DFT results

## Rh (Fm-3m), +2% biaxial strain in the (110) plane, other dimensions held
DFT (PBEsol) results
DOS within ~0.2 eV of E<sub>F</sub>: 1.399 states/eV per atom
mean Fermi speed: 5.767 10⁵ m/s
energy relative to the unstrained structure: 22.99 meV per atom
mean biaxial stress (tension positive): 12.82 GPa